Computed values

## gas-phase reaction BH2(NHMe) → BH + MeNH2
CCSD(T)//PBE0-D3(BJ) results
remark: not checked against measurements; the saddle lies below the separated products
enthalpy of activation, ΔH‡, at T = 298 K for one step: 443.0 kJ mol⁻¹

## the gas-phase reaction ZnMe(StBu) → ZnMe(SH) + Me2C=CH2
ωB97M-V//PBE0-D3(BJ) results
remark: not checked against measurements
enthalpy of activation, ΔH‡, at T = 298 K for one step: 236.6 kJ mol⁻¹
ΔG^‡ for one step at 298 K, 1 bar: 230 kJ mol⁻¹
ΔG^‡ for one step at 500 K, 1 bar: 225 kJ mol⁻¹
ΔG^‡ for one step at 700 K, 1 bar: 222 kJ mol⁻¹

## gas-phase protolysis Ru(EtCp)2 + HCl → Ru(EtCp)Cl + EtCpH, EtCpH: 1-ethylcyclopentadiene
ωB97M-V//ωB97X-D3(BJ) results
remark: this method missed its lab check on activation energies; the saddle lies below the separated products
singlet TS enthalpy relative to isolated reactants (T = 298 K): 134.1 kJ mol⁻¹

## the gas-phase reaction In(OtBu)3 + H2O → In(OH)(OtBu)2 + tBuOH
ωB97M-V//PBE0-D3(BJ) results
remark: not checked against measurements; the saddle lies below the separated products; the reactants first form a complex; the barrier from the reactants' complex may be much higher
enthalpy of activation at 298 K (one step, relative to separated reactants): -53.4 kJ mol⁻¹
Gibbs free energy of activation at 298 K and 1 bar (one step, relative to separated reactants): -9 kJ mol⁻¹
Gibbs free energy of activation at 500 K and 1 bar (one step, relative to separated reactants): 21 kJ mol⁻¹
Gibbs free energy of activation at 700 K and 1 bar (one step, relative to separated reactants): 51 kJ mol⁻¹

## the gas-phase reaction Bi(OtBu)3 + NH3 → Bi(NH2)(OtBu)2 + tBuOH
PBE0-D3(BJ) results
remark: not checked against measurements; the barrier from the reactants' complex may be much higher
enthalpy of activation at 298 K (one step, relative to separated reactants): 53.5 kJ mol⁻¹
entropy of the transition state relative to the separated reactants at 298 K and 1 bar, single step: -169 J/(mol K)

## the gas-phase reaction Hf(CH3O)(MeCp)2(CH3) → Hf(cyclo[C(CH2)CHCHCHCH])(MeCp)(CH3) + CH3OH
ωB97M(2)//PBE0-D3(BJ) results
remark: the same calculation in ωB97M-V missed its lab check on main-group barriers; the saddle lies below the separated products
ΔH‡ at 298 K for one step: 196.3 kJ mol⁻¹

## ligand redistribution AlF3(g) + SiCl4(g) → AlClF2(g) + SiCl3F(g)
r2SCAN-D4//ωB97X-D3(BJ) results
remark: not checked against measurements
singlet TS enthalpy relative to isolated reactants (T = 298 K): -0.9 kJ mol⁻¹

## gas-phase silylation reaction TiF4 + SiHCl3 → Ti(SiCl3)F3 + HF
CCSD(T)//ωB97X-D3(BJ) results
remark: not checked against measurements; its basis overbinds saddles with such heavy atoms, so the barrier is probably too low
singlet TS enthalpy relative to isolated reactants (T = 298 K): 220.5 kJ mol⁻¹

## gas-phase oxidative addition MoCp(CO)(NO) + H2O → MoHCp(OH)(CO)(NO)
PBE0-D3(BJ)//ωB97X-D3(BJ) (ωB97X-V for some structures) results
remark: the same calculation in ωB97M-V missed its lab check on activation energies
singlet TS enthalpy relative to isolated reactants (T = 298 K): -6.1 kJ mol⁻¹

## gas-phase reaction Ru(cymene) + Si(OH)4 → RuH(OSi(OH)3)(cymene), second reactant: a molecular model of a silanol, in a model with no Si-H; surface modeled: silica; cymene: p-cymene
r2SCAN-D4//ωB97X-D3(BJ) (ωB97X-V for some structures) results
remark: not checked against measurements; another of the model's groups binds in the highest saddle, which may lie too low
singlet TS enthalpy relative to isolated reactants (T = 298 K): -59.1 kJ mol⁻¹

## ligand redistribution BCl3(g) + SiH4(g) → BHCl2(g) + SiH3Cl(g)
ωB97M-V//ωB97X-D3(BJ) results
remark: not checked against measurements
singlet TS enthalpy relative to isolated reactants (T = 298 K): 96.8 kJ mol⁻¹

## gas-phase reaction Ti(MeCp)(OiPr)3 → Ti(MeCp)(OH)(OiPr)2 + propene
ωB97M(2)//PBE0-D3(BJ) results
remark: not checked against measurements
enthalpy of activation, ΔH‡, at T = 298 K for one step: 244.6 kJ mol⁻¹